Calculated properties

Crystal & Space group & Case & Theory & Result & experimental value \\
\hline
K$_2$AgCoF$_6$ & Fm$\bar{3}$m & - & SevenNet-0 (machine-learned potential) & arithmetic mean of the Voigt and Reuss shear moduli 9.71 GPa; Hill Young's modulus E$_H$ 27.06 GPa; C$_{11}$ 70.06 GPa; C$_{12}$ 28.15 GPa; C$_{44}$ 5.47 GPa & - \\
TiSiO$_4$ (titanium orthosilicate) & F$\bar{4}$3m & constrained to the GeSiO$_4$ lattice & PBEsol & arithmetic mean of the Voigt and Reuss shear moduli 14.59 GPa; Hill Young's modulus E$_H$ 42.48 GPa; C$_{11}$ 173.0 GPa; C$_{44}$ 21.14 GPa & - \\
KAlZr$_2$O$_6$ & Amm2 & - & SevenNet-0 (machine-learned potential) & arithmetic mean of the Voigt and Reuss shear moduli 23.65 GPa; Hill Young's modulus E$_H$ 62.78 GPa; ν (Hill average) 0.328; longitudinal sound velocity v$_l$ (polycrystalline) 5.537 km s⁻¹; S-wave velocity of the polycrystalline material 2.804 km s⁻¹; θ$_D$^el 350.6 K & - \\
Cd3AsP & Cmme & - & PET-MAD-S 1.6 (machine-learned potential) & arithmetic mean of the Voigt and Reuss shear moduli 20.09 GPa; Hill Young's modulus E$_H$ 53.95 GPa & - \\
CuCdZn$_2$O$_4$ & Pm & - & MACE-MPA-0 (machine-learned potential) & arithmetic mean of the Voigt and Reuss shear moduli 21.35 GPa; Hill Young's modulus E$_H$ 57.31 GPa & - \\
NiRhAsBi & P3m1 & - & PET-OMat-S (machine-learned potential) & arithmetic mean of the Voigt and Reuss shear moduli 22.06 GPa; Hill Young's modulus E$_H$ 62.19 GPa; C$_{11}$ 141.1 GPa; C$_{12}$ 94.85 GPa; C$_{13}$ 104.9 GPa; C$_{33}$ 138.7 GPa & - \\
wurtzite magnesia & - & constrained to the ZnO lattice & SevenNet-0 (machine-learned potential) & arithmetic mean of the Voigt and Reuss shear moduli 45.44 GPa; Hill Young's modulus E$_H$ 119.1 GPa; C$_{11}$ 175.2 GPa; C$_{12}$ 83.52 GPa; C$_{13}$ 70.53 GPa; C$_{33}$ 149.2 GPa & unstrained MgO (NaCl type, Fm-3m): Young's modulus 310 GPa (polycrystal); unstrained MgO (periclase, Fm-3m): shear modulus 130.8 GPa (single crystal, 298 K, Hill average from single-crystal moduli) \\
Ga$_7$P$_2$As$_5$ & R3m & - & GFN1-xTB (tight binding) & arithmetic mean of the Voigt and Reuss shear moduli 32.32 GPa; Hill Young's modulus E$_H$ 82.12 GPa; C$_{11}$ 107.9 GPa; C$_{12}$ 38.56 GPa; C$_{13}$ 32.11 GPa; C$_{33}$ 115.0 GPa & - \\